Computed values

r2SCAN predicts that BaGaO5Sb in C2/c has an electronic permittivity of 3.68, an ionic permittivity of 7.65, a refractive index of 1.92, a birefringence of 0.062, a reflectance below the gap of 0.099 and an electronic polarisability of 12.9 Å³ per formula unit.
HSE06 predicts that CaO8P2V in C2/m has an electronic permittivity of 3.38, a refractive index of 1.84, a birefringence of 0.156, a reflectance below the gap of 0.087 and an electronic polarisability of 15.1 Å³ per formula unit.
r2SCAN gives PbS4Sc2 in Pnma an electronic permittivity of 8.53, an ionic permittivity of 43.4, a refractive index of 2.92, a birefringence of 0.034, a reflectance below the gap of 0.240 and an electronic polarisability of 25.9 Å³ per formula unit.
r²SCAN and r²SCAN+rVV10 gives HgCdS2 in P3m1 an electronic permittivity of 7.25, an ionic permittivity of 6.32, a refractive index of 2.69, a birefringence of 0.068, a reflectance below the gap of 0.210 and an electronic polarisability of 16.3 Å³ per formula unit.